Calculated properties

Q: What does DFT-r2SCAN give for Inᵢ diffusion in o-hafnium oxide (Pca2₁, No. 29) (path: the lowest for long-range travel along one line, charge +1) (remark: a rival form or path lies close; it may have changed its form; not checked against measurements)?
A: The migration energy at +2% biaxial strain in the (001) plane is 1.264 eV.